crystal, symmetry, system, functional, remark, result
amorphous In-Ga-Zn oxide (In:Ga:Zn = 3:1:1), -, "In atom (bonded to 5 O; to 6 O without the defect; 2.63 Å from the defect) at an O vacancy holding one H (charge -1; as H on metal; the missing O was bonded to 4 In; nearest metals In at 2.1 Å, In at 2.1 Å, In at 2.5 Å, In at 2.6 Å and In at 2.8 Å)", LAK on r2SCAN geometries, "such values missed their lab check, which had only other elements; a learned potential made the glass; it may ionize in a larger cell; metals trap two of the electrons, and in HSE06 such forms are almost never as stable as charge +1", quadrupole coupling constant C_Q of ¹¹⁵In 226 MHz
hydrogenated amorphous silicon carbonitride (SiCN:H) with 21% H (modelled as Si46N32C26H28), -, "reaction Si-N + H2 → Si-H + H-N of one molecule with one Si-N bond, at one 1.81 Å bond picked as typical, with the attacked Si bonded to 3 N and 1 C, and the leaving N to 3 Si at angles of 113° and 121° to the bond", transition-state theory on r2SCAN+rVV10, not checked against measurements; the glass is a bond-switching model; other bonds change too; this glass's gap and easiest reactions may be those of defects; may be several orders of magnitude too high; no tunnelling or back reaction, "log₁₀ k (k in s⁻¹, from the reactant complex, 25 °C) -19.4; log10 of the reaction rate per bond in s⁻¹ at 25 °C, in equilibrium with the gas at 1 bar -36.1"
interstitial H in the Rh(100) subsurface, -, "adsorbate density 10.4 H nm⁻² (6/cell), lowest-energy position of the weakest-bound atom for depths from 2.15 to 4.3 Å, remaining adsorbates on the surface", rev-vdW-DF2, this method missed its lab check on pure metals, relative energy (on-surface hydrogen taken as zero) 0.78 eV
reaction AlBr2Cl* → AlBr2* + Cl* on Al-terminated D023-ZrAl3(110), -, -, optB88-vdW//rev-vdW-DF2, this method puts whole depositions too far uphill, reaction energy with each species adsorbed separately -0.04 eV
NiCl2* → NiCl* + Cl* on Ni(111), -, -, optB88-vdW//rev-vdW-DF2, this method puts whole depositions too far uphill, reaction energy with each species adsorbed separately 0.14 eV
zinc-blende SiGe, F-43m, "Cr on Si's site, an ordered alloy, charge 0, spin 1, about Td symmetry, nucleus: Si with 4 Ge at 2.39 to 2.40 Å, 3.92 Å from the atom with the most spin, mean of 12 alike", HSE, may be spin-contaminated; the isotropic part lacks core polarization, weakest principal silicon-29 hyperfine coupling -5.28 MHz; ²⁹Si principal hyperfine coupling constant (intermediate in magnitude) -7.28 MHz; largest-magnitude principal value of the ²⁹Si hyperfine tensor -7.81 MHz
perovskite CaTiO3 with 4 Nd for Ca and 4 Al for Ti in 8 formula units, -, "one quasi-random cell, stress-free, space group P1, pseudocubic axes a ≤ b ≤ c", DFT-LDA, "not checked against measurements; the perovskite cell's tilts and polarity may come from its cation order; the cell is polar, so this may be a frozen ferroelectric's response; includes local shifts around the defects", ionic polarization calculated from formal charges 2.0 μC cm⁻²
a free-standing (001) film of 6 cation layers cut from monoclinic (P21/c) HfO2, -, "2×1 cell, bare, doped with 2 In for Hf and 1 O vacancy per 53 Å² cell, dopants in the middle layers", r2SCAN+rVV10, not checked against measurements; the k-mesh can miss a band edge, surface ionization potential on the side where the vacuum level lies higher 7.41 eV; ionization energy of the surface with the lower vacuum level 6.90 eV; higher-vacuum-level-side electron affinity 4.47 eV; depth of the conduction band minimum below the lower of the two surface vacuum levels 3.96 eV; calculated Eg (counting any surface states) 2.94 eV
the gas-phase protolysis AlH2(C2H5) + H2 → AlH3 + C2H6, -, -, transition-state theory with Eckart tunneling on ωB97M-V//ωB97X-D3(BJ), this method missed its lab check on rates, log10 of the fraction of collisions leading to reaction at 100 °C (high-pressure limit) -17.6; log10 of the fraction of collisions leading to reaction at 200 °C (high-pressure limit) -14.8; log10 of the fraction of collisions leading to reaction at 300 °C (high-pressure limit) -12.9; log10 of the fraction of collisions leading to reaction at 400 °C (high-pressure limit) -11.5
F⁻ attack on an InF2(H2O)-NHIn(OH)2(H2O) cluster representing InN with In–N bond rupture in aqueous medium, -, "3 additional explicit waters, etchant concentration 1 mol/L, via initial coordination of the entering group to the metal", ωB97M-V/C-PCM//B3LYP-D4, "this method missed its lab check; includes the metal's uptake of water; the metal may hold too few waters; forms with a further bridge, which can be much lower, were left out", "free energy of the pre-reaction complex with respect to the isolated reactants at 25 °C -80.8 kJ mol⁻¹; G(TS1) − G(separated reactants) for In–F formation at 25 °C -41.9 kJ mol⁻¹; G_rel of the intermediate after coordination of a new non-water ligand to the metal and before bond cleavage (25 °C, reference: separated reactants) -92.1 kJ mol⁻¹; ΔG of TS2 vs. separated reactants (In–N cleavage, 25 °C) -13.3 kJ mol⁻¹; free energy of the product complex with respect to the isolated reactants at 25 °C -93.1 kJ mol⁻¹"
slab of Pca2_1 Hf0.5Zr0.5O2(111) in contact on both sides with the (111) surface of short-circuited rhodium electrodes, -, "6 cation planes thick, ordered alloy, fcc Rh strained to fit the film, abrupt single-domain model, polarization counted from cubic fluorite, polarized from bottom to top, with one O vacancy just above cation plane 4 from the bottom (by its place in the cubic fluorite), on a site that is threefold in the bulk, one per 45 Å², neutral cell, planes counted from the interface that the polarization points away from", r2SCAN+rVV10, not checked against measurements; the defect may be spread over several sites, DOS at the Fermi level in cation layer 1 0.073 per eV per cation; DOS at the Fermi level in cation layer 2 0.0035 per eV per cation; DOS at the Fermi level in cation layer 3 0.00017 per eV per cation; DOS at the Fermi level in cation layer 4 0.00023 per eV per cation; DOS at the Fermi level in cation layer 5 0.0051 per eV per cation; DOS at the Fermi level in cation layer 6 0.087 per eV per cation
Zn3MgSe4, P-43m, "vanadium substituting for Zn, chemically ordered alloy", r2SCAN with HSE06 band edges, less sure for a partly filled d or f shell; the host's gap may be too narrow; this method missed its lab check, (+/0) thermodynamic transition level above the valence band edge 1.61 eV; (+/0) thermodynamic transition level below the conduction band edge 1.03 eV
(CH3)2NNH2* → N(CH3)2* + NH2* on CH2CHCHCH2-precovered Mo(110) (1.8 CH2CHCHCH2/nm²), -, 1.12 nm² surface supercell, RPBE//rev-vdW-DF2, the layer has a lower arrangement that the search missed; any barrier to entering the layer is left out, transition-state energy relative to the gas-phase reactant 0.05 eV
a Si vacancy near the interface of SiO2 on Si(001) (model 3), -, "3.4 Å into the Si from interface 1, at a site bonded to 4 Si", HISS, one site in one model; shallow levels aren't counted; a nearby site is lower; a lower state of another sort isn't counted; includes a wider rearrangement of the stack, "stable defect charge at EF − EV = 0, with EV that of Si 0.00 e; stable charge state at the Si CBM -1 e"
C on O's site near the interface of amorphous HfO2 on amorphous InGaZnO4, -, 1.0 Å into the amorphous InGaZnO4 from interface 2, TASK, one site in one model; one charge is only metastable; the glass itself may hold the carrier; includes a wider rearrangement of the stack; the same calculation in HSE06 missed its lab check, (+6/+5) charge transition level above the a-InGaZnO4 VBM 2.78 eV; (+4/+3) charge transition level above the a-InGaZnO4 VBM 3.46 eV; (+2/+1) charge transition level above the a-InGaZnO4 VBM 2.82 eV
interstitial Au in a-SiCN:H with 39 at.% H, -, average of the lowest-energy sites of the cells, PBEsol on r2SCAN geometries, "not checked against measurements; the glass is a bond-switching model; charge or spin leaves the guest in some cells; an electronic state is unsure; this method may prefer other sites; a charge between them is left out, as it didn't stay on the guest; inside a band", (3+/+) thermodynamic transition level above the valence band edge -0.63 eV
gaseous Co(MeCp)(chd), -, "name: (1,3-cyclohexadiene)(methylcyclopentadienyl)cobalt", G0W0@ωB97X-D3(BJ)//ωB97X-D3(BJ), not checked against measurements, "electron binding energy of occupied level 7, numbered downward from the highest with degenerate levels taken together 9.0 eV; electron binding energy of occupied level 8, numbered downward from the highest with degenerate levels taken together 10.7 eV; electron binding energy of occupied level 9, numbered downward from the highest with degenerate levels taken together 11.6 eV; electron binding energy of occupied level 10, numbered downward from the highest with degenerate levels taken together 12.4 eV; electron binding energy of occupied level 11, numbered downward from the highest with degenerate levels taken together 12.7 eV; electron binding energy of occupied level 12, numbered downward from the highest with degenerate levels taken together 13.0 eV"
clean AlN(10-10) slab, -, "reaction AsH3(g) → AsH2* + H* (dissociative adsorption; AsH2 goes to the Al atom and H to the N atom) at two bonded surface atoms (bare Al and bare N), 1.23 nm² surface cell", r2SCAN+rVV10, -, "outward dipole moment of the cell at the transition state relative to the unreacted surface 0.21 e Å; Δμ (outward, per cell), adsorbed products minus pre-step surface -0.31 e Å"
O out-diffusion at the Si-terminated hex-MoSi2(10-11) surface, -, "O coverage 1.4 nm⁻², lowest-energy subsurface site (depth ≤ 2.15 Å) → lowest-energy adsorption site", RPBE on rescaled rev-vdW-DF2 geometries, "not checked against measurements; a host atom moved far off its site; the saddle leads to a state with a displaced host atom; not the effective barrier, as the route passes a lower minimum that would trap the atom", "energy of the saddle point relative to the starting site, without zero-point energy 0.07 eV"
HfZrO4 (HZO), Pc, "Sr substituting for Hf complexed with Sr substituting for Hf, polar orthorhombic phase, Hf and Zr in alternate (001) planes, charge -1, spin 1/2, about C1 symmetry, nucleus: Zr with 7 O at 2.03 to 2.38 Å, 2.11 Å from the atom with the most spin", PBEsol on HSE06 geometries, this charge is never the stable one; the isotropic part lacks core polarization, Zr-91 spin-dipolar hyperfine constant A_dip (A∥ = A_iso + 2A_dip) 0.53 MHz
cyclo[CH2CH2CH2CH2CH2] adsorbed on Ir(100), -, -, rev-vdW-DF2, this method missed its lab check on binding energies, harmonic free energy of adsorption at 10 Pa and 200 °C 0.44 eV; harmonic free energy of adsorption at 10 Pa and 300 °C 0.69 eV; harmonic free energy of adsorption at 10 Pa and 400 °C 0.93 eV
bare amorphous Al2O3, -, "B atom (in BCl2; bonded to 2 Cl, and to 2 O of the surface) of reacted BCl3 (split into BCl2 (on Al and O) and Cl (on Al)), coverage 0.90 per nm²", PBEsol ΔSCF on r2SCAN+rVV10 geometries, "its lab check passed, but had no case like this; one small patch, and a learned potential made the glass; other products may be lower", "B 1s BE (vs. E_vac of the adsorbate-free surface, one-point calibration to experiment) 199.23 eV"
tetragonal rutile tin dioxide, -, "Zn substituting for Sn, charge -1, spin 1/2, about Cs symmetry, nucleus: Sn with 6 O at 2.06 to 2.07 Å, 4.8 Å from the atom with the most spin, mean of 2 alike", PBEsol on HSE06 geometries, the isotropic part lacks core polarization, a_iso(¹¹⁹Sn) 22.2 MHz; axial component b of the tin-119 hyperfine tensor (A∥ = A_iso + 2b) -0.19 MHz
pristine Cu(111), -, "band of the twist of CH2 bonded to C and S (mixed with the rock of CH3 bonded to C; the lower in wavenumber of 2 such; one mode per cell) at the reacting site after the step EtSH → SEt* + H* (EtSH dissociates at a bond to H), 0.9 nm² supercell", GGA-PBEsol, not checked against measurements; the product may have lower forms, IR intensity per cell with the field normal to the surface 0.1 km/mol
amorphous SiO2 slab bearing 4.1 OH per square nanometer of surface, -, "band of the Si-O stretch of OH bonded to Si (mixed with the antisymmetric Si-O stretch of O bonded to two Si; the lower in wavenumber of 2 such; 2 modes per cell) at the reacting site after the step O-H* + O-SiMe2(NMe2)* → (O)2SiMe2* + HNMe2 (earlier: SiMe2(NMe2)2 binds at O-H and loses NMe2 as HNMe2), 1.5 nm² supercell", GGA-PBEsol, "not checked against measurements; one small patch, and a learned potential made the glass; the product may have lower forms; rough, from few k-points", in-plane IR intensity per cell (x + y) 300 km/mol
3C-silicon carbide, -, "P interstitial defect, net charge +1 e", r²SCAN, -, distance between P and its nearest C neighbour 1.83 Å; k_stretch(P–C) for the nearest C 5.8 eV/Å²; separation between the phosphorus atom and each of its 2 nearest silicon atoms 2.14 Å; P–Si bond-stretching stiffness for each of the 2 Si atoms closest to P 15.0 eV/Å²; P–Si distance (3rd to 4th nearest Si atoms) 2.28 Å; radial force constant per pair for the 3rd to 4th shortest P–Si distances 6.6 eV/Å²
amorphous form of Ga2O3, -, "Ga atom (bonded to 5 O; 3.61 Å from the defect) at an O vacancy with one H 3.0 Å away (charge -1; as H on metal; the missing O was bonded to 3 Ga; the metals nearest to the vacant site are Ga at 1.0 Å, Ga at 1.8 Å, Ga at 2.5 Å, Ga at 3.0 Å and Ga at 3.2 Å)", r²SCAN, such values missed their lab check; a learned potential made the glass; metals trap two of the electrons; includes a lasting rearrangement of the glass, ⁷¹Ga NMR quadrupolar coupling parameter C_Q -18.8 MHz; asymmetry parameter of the nuclear quadrupole interaction 0.54
pristine β-Si3N4(0001), -, "F atom (bonded to Si of the surface; F-surface Si 1.58 Å; one of 2 alike) of the adsorbed product of the step WF5* → WF4* + F* (earlier: WF6 dissociates at its bond to F), surface coverage 0.67 nm⁻²", HSE06 ΔSCF on r2SCAN+rVV10 geometries, "its lab check passed, but had no case like this; the surface is metastable, as it has a lower form; the product may have lower forms", "F 1s BE (vs. E_vac of the adsorbate-free surface, one-point calibration to experiment) 691.50 eV"
the aqueous half-reaction [GeF(OH)4]⁻ + 2 H⁺ + 2 e⁻ ⇌ [GeF(OH)2]⁻ + 2 H2O, -, -, r2SCAN-D4/SMD//B3LYP-D4 with no outer waters, the same calculation in ωB97M-V/SMD missed its lab check; the method's mean absolute error on like measurements is 0.26 V, standard reduction potential on the SHE scale -0.25 V
bare diamond(001)-2×1, -, "neutral N atom on C's site, surface cell area 1.01 nm²", r2SCAN+rVV10, "a carrier lies partly on the slab's underside; the reference's carrier lies at the surface, so it depends on that one's depth", top-layer N Bader charge -0.88 e; Bader charge of N in the sixth atomic layer -0.89 e
oxygen vacancy in amorphous In–Al–Zn–O (In:Al:Zn = 3:1:2), -, site-averaged, HSE, "a learned potential made the glass; probably too shallow; leaves out levels buried in the valence band, so may be too shallow; some of its traps are shallow in r2SCAN, and may ionise in a larger cell", "filled Kohn-Sham defect level relative to the conduction band minimum, charge 0 -1.22 eV"
wurtzite zinc oxide, P63mc, "Cu substituting for Zn complexed with a missing Zn atom, total spin moment of 4 μB in the +1 charge state and 3 μB in the 0 charge state", HISS, the spin is unsure; such values missed their lab check, "reorganisation energy λ for q = +1, starting at the q = 0 equilibrium geometry 0.91 eV; Huang–Rhys factor in charge state +1, starting from the geometry of charge state 0 31; effective vibrational energy ħΩ of the charge +1 state along the +1/0 configuration coordinate 25 meV; reorganisation energy λ for q = 0, starting at the q = +1 equilibrium geometry 1.07 eV; Huang–Rhys factor in charge state 0, starting from the geometry of charge state +1 31; effective vibrational energy ħΩ of the charge 0 state along the +1/0 configuration coordinate 30 meV"